Simulation summary

Task: estimate the HSE06 result for Zr substituting for Cd in wurtzite CdS.
Answer: spectral width of the emission at room temperature (h⁺ capture, initial q = +1) 0.36 eV

Q: What does r2SCAN+rVV10 give for the Wulff shape of zinc blende (F-43m) AlN (with water at a chemical potential of -1.5 eV from a free molecule's energy at 0 K, built from the faces (110)) (remark: not checked against measurements)?
A: The area share of the (110) faces is 100 %.

Task: estimate the LAK with a full core hole on r2SCAN geometries result for an O atom (neighbours Ga at 1.84 Å (which has 3 O), Zn at 1.95 Å (4 O), In at 2.16 Å (6 O); 3.06 Å from the defect) at an O vacancy (charge 0; the missing O was bonded to 1 In, 2 Ga and 1 Zn; nearest metals Ga at 1.7 Å, Zn at 1.8 Å, In at 2.4 Å, Ga at 2.5 Å and Ga at 3.4 Å) in low-density a-InGaZnO4 model with ρ = 5.53 g·cm⁻³ (broadening of 1 eV, energy axis shifted so the ZnO peak matches experiment) (remark: such values missed their lab check; a learned potential made the glass).
Answer: O K-edge XANES onset energy at σ = 0.25 Mb 531.23 eV, intensity-weighted mean energy of the O K-edge absorption (528–548 eV) 538.89 eV, position of the 1st of 3 absorption peaks at the O K edge 532.6 eV, O K-edge absorption peak energy (2nd of 3 peaks) 537.1 eV and energy of the 3rd of 3 absorption maxima at the oxygen K edge 542.1 eV

Task: estimate the HSE06 on r2SCAN+rVV10 geometries result for a free-standing (011) film of 8 cation layers cut from polar orthorhombic (Pca21) HfO2 (polar axis c, in-plane lattice relaxed, with areas as cut, with 1 × (OH⁻ added on the positive face and H⁺ added on the negative face) per 37 Å² cell) (remark: not checked against measurements).
Answer: surface energy (mean of both faces, relative to the crystal and free H2O at 0 K) 1.10 J/m2, energy measured from the monoclinic (P21/c) bulk and a reservoir of free H2O at 0 K 390.2 meV per cation and E(parent bulk) − E(monoclinic P21/c bulk) 72.4 meV per cation

Task: estimate the DD-PBE0 on HSE06 geometries result for the Ge-C pair (Ge_Si–C_N) in β-Si3N4 (charge 0, spin 1/2, on the N site with 3 Si at a mean 1.73 Å, about Cs symmetry, nucleus: Ge with 3 N at 1.82 Å and 1 C at 1.86 Å, part of the defect, 1.86 Å from the atom with the most spin) (remark: the isotropic part lacks core polarization).
Answer: ⁷³Ge isotropic HF parameter a 21.7 MHz and ⁷³Ge dipolar hyperfine constant T (A∥ = a_iso + 2T) -0.72 MHz

Task: estimate the r2SCAN+rVV10 with HSE06 band edges + a hydrogenic model with r2SCAN's band mass result for Zn on Ga's site in zinc-blende GaSb (space group F-43m) (remark: an unsure finite-size correction; spin-orbit coupling matters here, and is left out; this method missed its lab check).
Answer: (0/-) acceptor level above the valence band 0.02 eV and (0/-) acceptor level below the conduction band 0.86 eV
In the lab, GaSb (F-43m) shows a defect level above the valence band of 0.037 eV (for Zn, acceptor). In the lab, GaSb (zincblende, F-43m) shows a defect level above the valence band of 0.02 eV (for Zn, acceptor).

Task: estimate the rev-vdW-DF2 result for (CH3)2NNH2* dissociation to CH3N(CH2)NH2* + H* on CH2CHCHCH2/Mo(110) with 1.8 CH2CHCHCH2 species/nm² (periodic surface cell of 1.12 square nanometres).
Answer: length of the breaking C-H bond in the transition state 1.42 angstrom, ν_imag of the transition state (magnitude, slab frozen) 1069 1/cm, net Bader charge of the adsorbate at the transition state -0.35 e and ZPE difference between transition state and initial state -0.16 eV

Task: estimate the r2SCAN+rVV10 result for the reaction Si-CH3 + NH3 → Si-NH2 + CH4 of one molecule with one Si-CH3 bond in hydrogenated amorphous silicon carbide (SiC:H) with 42% H (modelled as Si40C44H60) (at one 1.89 Å bond picked as typical, with the attacked Si bonded to 4 C, and the leaving C to 3 H and 1 Si at angles of 104°, 109° and 122° to the bond) (remark: this method missed its lab check on reaction energies; the glass is a bond-switching model).
Answer: reaction Gibbs energy including by-product desorption to the gas phase at 25 °C and 1 bar of each gas -0.74 eV, reaction Gibbs energy including by-product desorption to the gas phase at 400 °C and 1 bar of each gas -0.72 eV and reaction Gibbs energy including by-product desorption to the gas phase at 900 °C and 1 bar of each gas -0.68 eV

Q: What does r2SCAN give for Sb substituting for Hf in hafnon (HfSiO4) (in the q = -1 charge state) (remark: such values missed their lab check, which had only other elements)?
A: The initial-state Hf 4f core-level binding-energy shift relative to the perfect crystal, averaged over 4 atoms 3.6 Å from the defect center is -0.36 eV.

Q: What does PBEsol on rescaled r2SCAN geometries give for cleavage through a sheet of Hf on Cu sites in the (111) plane of Cu (space group Fm-3m) (4.52 Hf per nm² or 1 per 4 primitive cells of the plane, neutral cell, cut between atomic planes 2.06 Å apart) (remark: the same calculation in r2SCAN missed its lab check)?
A: The segregation energy per Hf atom from the bulk to the relaxed fracture surface (negative for an embrittler) is -0.47 eV and the relative change in relaxed cleavage energy compared with the pristine crystal is -10.4 %.

Task: estimate the harmonic transition-state theory on rev-vdW-DF2 result for the reaction AlH3Cl* → AlH3* + Cl* on Al-terminated Al3Ti(110) (remark: this method missed its lab check on barriers).
Answer: log10 k_fwd (s⁻¹) at 200 °C 9.0, log10 k_fwd (s⁻¹) at 300 °C 9.6, log10 k_fwd (s⁻¹) at 400 °C 10.1 and log10 of the reverse rate constant in s⁻¹ at 300 °C, per site at unit coverages 11.0

Task: estimate the r2SCAN+rVV10 result for single Pt atom on freestanding GaS monolayer with one S vacancy in the top S layer (at its adsorption site for approach from above, sheet supercell of 63 atoms).
Answer: E_HOMO − E_vac (atom side) -6.39 eV and bottom empty electronic level, measured from the vacuum level on the side where the atom sits -3.65 eV

Task: estimate the rev-vdW-DF2 with HSE06 band edges result for As on Sr's site in cubic SrTiO3 (space group Pm-3m) (with the pure elements as reservoirs) (remark: not checked against measurements).
Answer: energy of defect formation with the Fermi level at the gap centre 4.73 eV and favored charge state for the Fermi level at the gap center 1 e

Q: What does HSE06 give for an Ir interstitial defect in alpha-Al2O3 (total spin moment of 0 μB in the -1 charge state and 1 μB in the -2 charge state) (remark: the same atoms are lower as another defect; one vibration describes it poorly; such values missed their lab check)?
A: The Huang–Rhys factor in charge state -1, starting from the geometry of charge state -2 is 84, the ħω_eff, charge state q = -1, along the -1/-2 configuration coordinate is 29 meV, the ħω_eff, charge state q = -2, along the -1/-2 configuration coordinate is 29 meV and the spectral width of the emission at T = 0 K (h⁺ capture, initial q = -2) is 0.59 eV.

Task: estimate the r2SCAN on r2SCAN+rVV10 geometries result for a surface Ru atom (bonded to O and 9 Ru; 1.1 Å below the surface's top heavy atom; one of 12 alike) of Ru(0001) with a quarter monolayer of atomic oxygen adsorbed at hcp hollows in a (2×2) arrangement.
Answer: ground-state partial charge on Ru from Bader analysis 0.22 e and Bader charge on core-ionised Ru, counting the hole's positive charge -0.09 e

Task: estimate the transition-state theory on ωB97M-V//r2SCAN+rVV10 result for the reaction O-H* + GeCl4 → O-GeCl3* + HCl on amorphous SiO2 after drying, with exposed, strained Si and a free OH coverage of 1.4 per nm² (1.45 nm² surface unit cell, gas-phase pressure of 10 Pa) (remark: r2SCAN+rVV10 missed its lab check on sticking probabilities; one patch of a glass that a learned potential made; the slab has a lower form).
Answer: log10 of the net rate per site in s⁻¹ at 150 °C, ignoring competing reactions -7.8, log10 of the net rate per site in s⁻¹ at 250 °C, ignoring competing reactions -6.4, log10 of the net rate per site in s⁻¹ at 350 °C, ignoring competing reactions -5.4 and log10 of the net rate per site in s⁻¹ at 450 °C, ignoring competing reactions -4.7